compound; space group; case; theory; remark; result
Cu2O(100) with 5.6 bridging OH per nm² (a model of copper's native oxide) versus amorphous SiO2 with 4.1 OH per nm²; -; "initial uptake of tricarbonyl(trimethylenemethane)ruthenium after the inhibitor butylphosphonic acid (100 Pa; a full layer wherever it stays), precursor at 10 Pa"; transition-state theory on rev-vdW-DF2//r2SCAN+rVV10 (no better than guessing on published processes); "this method missed its lab check on sticking probabilities; first steps on ideal surfaces, not a film's selectivity; one patch of a glass that a learned potential made; the reference surface relaxed to a lower form; the slab has a lower form; this approach missed its lab check on selectivity; uptake on SiO2 may be too high; uptake on oxidised Cu may be too low"; "log10(rate on oxidised Cu / rate on SiO2) at 150 °C -63.9; log10(rate on oxidised Cu / rate on SiO2) at 250 °C -51.5; log10(rate on oxidised Cu / rate on SiO2) at 350 °C -43.1"
zinc-blende carborundum; -; Be_Si defect, charge state -2, free-carrier scattering neglected, defect concentration 1 × 10²⁰ cm⁻³; PBEsol (partly with r2SCAN force constants) + T-matrix and Boltzmann transport; "the same calculation in r2SCAN missed its lab check on dopants that give free carriers; the change in the bonds probably reaches beyond the atoms calculated"; κ_L (300 K, defect mass perturbation only) 396 W/m-K
Mo(110)-(2×1)-O (θ = 1/2, 3-fold hollow sites); -; "C atom (bonded to O and Mo; one of 5 alike) of intact adsorbed Mo(CO)6, 0.89 nm⁻² coverage"; PBEsol ΔSCF on r2SCAN+rVV10 geometries; "its lab check passed, but had no case like this; at best metastable, as a reacted form is lower"; Fermi-referenced C 1s XPS binding energy calibrated to a single measured peak 286.18 eV
the reaction N2H4* → 2 NH2* on Ir(111) precovered with 7.8 NH per nm²; -; 1.03 nm² cell; optB88-vdW//rev-vdW-DF2; "the same calculation in rev-vdW-DF2 missed its lab check on clean surfaces' barriers; the barrier may be too high, as the path starts above the reactants' lowest state; the layer rearranges into a higher form than its reference, and a lower one may exist; any barrier to entering the layer is left out"; E_TS relative to the gas-phase reactant -0.17 eV
O2* → 2 O* on Cl-precovered Rh(111) (6.0 Cl/nm²); -; in-plane cell area 1.01 nm²; RPBE//rev-vdW-DF2; not checked against measurements; energy of reaction with all species adsorbed separately -1.89 eV
a-InZnO (In:Zn = 1:1); -; "O atom (bonded to 3 In and 1 Zn; 3.87 Å from the defect) at interstitial H (charge -1; as a hydroxyl; nearest metals Zn at 2.4 Å, Zn at 2.5 Å, In at 2.5 Å, In at 2.6 Å and In at 2.7 Å)"; HSE06 on r2SCAN geometries; "such values missed their lab check; a learned potential made the glass; it may ionize in a larger cell; metals trap two of the electrons, and in HSE06 such forms are almost never as stable as charge +1; includes a lasting rearrangement of the glass"; ¹⁷O quadrupolar coupling constant C_Q 3.18 MHz
clean (110)-oriented NiAl surface; -; Cl atom (bonded to Ta) of intact adsorbed TaCl5, 1.08 nm⁻² coverage; RPBE ΔSCF on r2SCAN+rVV10 geometries; "not checked against measurements; a charge-transfer final state, so the main line may lie higher"; Cl 2p3/2 binding energy plus the adsorbate-free surface's work function, minus the 2p3/2 binding energy of Cl bonded to Ta in gaseous TaCl5 at 2.27 Å from its heavy neighbor -3.78 eV
wurtzite GaN with charge-compensating vacancies on 2.08% of cation sites and 2.08% of N sites; -; Ga47N47 supercell, cell relaxed to zero stress, no domain walls; DFT-PBEsol; "not checked against measurements; the gap is narrow, which makes responses unsure"; "d33 2.9 pm/V; d31 -1.7 pm/V; d15 -3.7 pm/V; d33,f (clamped film, along c) 2.08 pm/V"
CH3C(C)CC(CH)CH3/Ru(10-11); -; -; RPBE//rev-vdW-DF2; the same calculation in rev-vdW-DF2 missed its lab check; formation energy referenced to gas-phase CH4 and H2 7.23 eV
a free-standing (101) film of 6 cation layers cut from tetragonal (P42/nmc) ZrO2; -; indexed on a 3.6 × 3.6 × 5.2 Å cell, bare, doped with 1 Ge for Zr per 45 Å² cell, dopants in the outermost cation layer; one-shot HSE06 on r2SCAN+rVV10 orbitals and geometries; not checked against measurements; Ge solution energy with rutile GeO2 as reactant and monoclinic ZrO2 as product 0.237 eV per Ge
B2 PdAl; Pm-3m; -; r2SCAN + Boltzmann transport with electron-phonon scattering; this method missed its lab check on Hall coefficients for a constant mean free path; "weak-field ordinary Hall coefficient at 295 K 0.241 ×10⁻¹⁰ m³/C; Hall mobility limited by electron-phonon scattering at T = 295 K 3.3 cm2/V·s"
pristine W(110); -; Mo(CO)6 adsorbed, 1.13 nm² supercell, gas pressure 10 Pa; transition-state theory on optB88-vdW//r2SCAN+rVV10; "not checked against measurements; the adsorbed molecule has a nearly broken bond"; common logarithm of the fraction of sites occupied by the intact molecule at equilibrium at 250 °C, disregarding reactions 0.0
α-quartz silicon dioxide; P3221; C_Si–H_i, charge -1, C1 symmetry, local vibrational mode: the 2nd highest of 6, a bend or wag of H across its bond to C; DFT-r2SCAN; -; "harmonic frequency ω 1489 1/cm; ω_harm (¹²C → ¹³C at the defect's C) 1486 1/cm; harmonic vibrational frequency with ¹⁸O substituted for ¹⁶O at an O site 1.41 Å from the defect C atom 1487 1/cm"
adsorbed SiHOH on Si-terminated tetragonal WSi2(112); -; -; optB88-vdW//rev-vdW-DF2; the same calculation in rev-vdW-DF2 missed its lab check; formation energy (gas-phase references: H2O, SiH4, H2) -1.38 eV
Si2N2O; Cmc21; O on N's site, charge -2, spin 1/2, about C1 symmetry, nucleus: Si with 1 O at 1.71 Å and 2 N at 1.78 to 1.82 Å, 2.58 Å from the atom with the most spin; DD-PBE0 on HSE06 geometries; this charge is never the stable one; local spin population from Voronoi analysis 0.178 electrons
amorphous 5:1:3 indium-gallium-zinc oxide; -; O atom (bonded to 2 In and 2 Zn at 1.99 to 2.18 Å), sample 1, generated by quenching, no defect introduced; r2SCAN with semicore states; "such values missed their lab check; a learned potential made the glass"; ¹⁷O quadrupolar coupling constant C_Q -1.84 MHz
the gas-phase ligand exchange TiBr4 + SiH(CH3)3 → TiHBr3 + SiBr(CH3)3; -; -; transition-state theory with Eckart tunneling on PW6B95-D3(BJ)//ωB97X-D3(BJ); not checked against measurements; "log10(k_∞/cm³ molecule⁻¹ s⁻¹) at 100 °C -26.9; log10(k_∞/cm³ molecule⁻¹ s⁻¹) at 200 °C -24.3; log10(k_∞/cm³ molecule⁻¹ s⁻¹) at 300 °C -22.6; log10(k_∞/cm³ molecule⁻¹ s⁻¹) at 400 °C -21.4"
MgCl2(10-14); -; reaction Mg* + 2 Cl* + 2 N2H4(g) → Mg vacancy + MgCl2(N2H4)2(g) at a top Mg atom (originally bonded to 5 Cl), 1.56 nm² cell; rev-vdW-DF2//r2SCAN+rVV10; not checked against measurements; overall reaction energy per removed atom 0.54 eV
gaseous [BaH2]2; -; -; PBE0-D3(BJ); -; "coordination bond length Ba-H, central atom to ligand 2.412 Å; intrinsic atomic orbital (IAO) charge of the central Ba atom 1.69 e; net Bader charge on the Ba center 1.34 e; central atom–central atom distance 3.176 Å"
2H-MoS2; P63/mmc; interstitial Au; r2SCAN+rVV10 with HSE06 band edges; "a lower state may be missing; a further charge may be stable"; "most positive stable charge 1 e; lower limit of the stable charge states -1 e"
dinickel silicide; Pnma; Va_Si defect; LAK + defect scattering theory; not checked against measurements; orientationally averaged specific residual resistivity (dilute limit) 18.4 μΩ cm per at.%
amorphous InGaZnO4 of low density (4.75 g/cm³); -; O atom (bonded to 1 In, 1 Ga and 1 Zn at 1.84 to 2.18 Å), defect-free, quenched sample 5; DFT-r2SCAN; "such values missed their lab check; a learned potential made the glass"; "¹⁷O quadrupolar coupling constant C_Q 4.51 MHz; quadrupolar asymmetry 0.06"
β-trisilicon tetranitride; P63/m; B_Si–P_Si, charge +1, spin 1/2, about C1 symmetry, nucleus: Si with 4 N at 1.72 to 1.82 Å, 1.82 Å from the atom with the most spin; PBEsol on HSE06 geometries; the isotropic part lacks core polarization; "A_iso(²⁹Si) 18.3 MHz; anisotropic HF interaction constant b for ²⁹Si (defined by A∥ = a + 2b) 0.21 MHz"
S substituting for Si at the coincidence interface of C54 TiSi2(001) with two sheets of graphene; -; one solute atom per 0.59 nm², matched at 1:4 surface cells, rotated by 0.1°, graphene strained by -2.8% and -3.4%, with a the shortest axis and c the longest; r2SCAN+rVV10; "not checked against measurements; an idealized interface, with no sites tried inside the graphene"; ΔE_FS of a substitutional solute, bulk TiSi2 site to TiSi2 fracture surface (negative if bound) -1.81 eV
near-interface Si dangling bond with two C and one N back-bonds at nitrided SiO2 on 4H-SiC(11-20); -; 0.6 Å into the 4H-SiC from interface 1, total charge 0, reaction: Si• + H2 → Si-H + H; DFT-r2SCAN; "one path at one site in one model; the same calculation in HSE06 missed its lab check"; reaction energy, ΔE 0.55 eV
rutile GeO2; -; Ge-site Ce; r2SCAN with HSE06 band edges + a polaron self-interaction correction; "less sure for a partly filled d or f shell; the host's gap may be too narrow; not checked against measurements"; "(+/0) defect level above the top of the valence band 0.27 eV; (+/0) defect level below the bottom of the conduction band 3.48 eV"
ZrCl3 + SiH3 dissociation channel of the isolated Zr(SiH3)Cl3 molecule; -; -; r2SCAN-D4//ωB97X-D3(BJ); not checked against measurements; energy required to break the bond at T = 0 K 2.23 eV
gas-phase dissociation SiH3(OSiMe3)⁺ → SiH2(OSiMe3) + H⁺; -; -; ωB97M-V//ωB97X-D3(BJ); not checked against measurements; energy change on dissociation at 0 K 8.08 eV
cleavage of the Re(O)H–O bond in gas-phase ReO2H; -; -; PBE0-D3(BJ)//ωB97X-D3(BJ); "not checked against measurements; a ground state's spin is unsure"; energy required to break the bond at T = 0 K 6.73 eV
parallel bilayer of HfS2 on H-MoTe2 sliding from AbA BcA to AbA CaB stacking; -; stacking listed bottom to top, anions in uppercase, layers strained to a common in-plane lattice constant; optB86b-vdW; "not checked against measurements; rough, as the gap is nearly or fully closed; sensitive to the choice of valence shells"; "interlayer binding energy (in AbA BcA stacking) 24.34 meV/Å²; sliding barrier (out of AbA BcA stacking) 33.53 meV per unit cell; sliding barrier per area (out of AbA BcA stacking) 3.050 meV/Å²; barrier height ΔE for sliding out of the AbA CaB registry 2.36 meV per unit cell; peak interlayer shear stress (out of AbA BcA stacking) 553 MPa"
attack by HF(aq) on the SiON model cluster Si(NHSiH3)(OSiH3)(OH)-NHSiH3 with rupture of the Si–N bond; -; plus 3 explicit H2O, etchant conc. 1 M, proceeding associatively; PBE0-D3(BJ)/SMD//B3LYP-D4; this method missed its lab check; "reactant-complex free energy at 25 °C, referenced to the free reactants 30.9 kJ mol⁻¹; ΔG of TS1 for Si-F bond formation at 25 °C with respect to the separate reactants 54.0 kJ mol⁻¹; free-energy difference at 25 °C (first intermediate, an adduct, minus separated reactants) 0.8 kJ mol⁻¹; ΔG of the second intermediate vs. separated reactants (adduct, 25 °C) -0.1 kJ mol⁻¹; ΔG‡(TS2) with respect to the separated reactants for Si–N bond scission at 25 °C 11.1 kJ mol⁻¹; relative Gibbs energy of the post-reaction complex (25 °C, separated reactants as zero) -18.2 kJ mol⁻¹"
gas-phase reaction TiCp(NMe2)3 + H2O → TiCp(NMe2)2(OH) + HNMe2; -; -; ωB97M-V//PBE0-D3(BJ); not checked against measurements; "enthalpy of reaction at 298 K -55.4 kJ mol⁻¹; reaction Gibbs energy, Δ_rG, at T = 298 K and p = 1 bar -63 kJ mol⁻¹; reaction Gibbs energy, Δ_rG, at T = 500 K and p = 1 bar -69 kJ mol⁻¹; reaction Gibbs energy, Δ_rG, at T = 700 K and p = 1 bar -75 kJ mol⁻¹"